DFT results

PBEsol gives the band of the O-H stretch of OH bonded to Hf (the highest in wavenumber of 3 such; one mode per cell) at the reacting site before the step Hf-O-H* + SiCl4 → Hf-O-SiCl3* + HCl (earlier: HfCl4 binds at O-H and loses Cl as HCl, then H2O replaces the grafted group's Cl with OH, releasing HCl (three times)) on α-cristobalite SiO2(101) slab bearing 4.9 single silanols (≡Si-OH) per square nanometer of surface (1.6 nm² cell) (remark: not checked against measurements) an infrared intensity (per cell, field normal to the surface) of 110 km/mol.
PBEsol predicts that the band of the Si-O stretch of OH bonded to Si (mixed with the bend of OH bonded to Si; the lower in wavenumber of 2 such; one mode per cell) at the reacting site after the step H2O(g) → OH* + H* (at the two atoms of one dimer (bare Si and bare Si)) on clean (2 × 1) Si(001) surface (2.4 nm² cell) (remark: not checked against measurements; the product may have lower forms) has an infrared intensity (per cell, field normal to the surface) of 82 km/mol.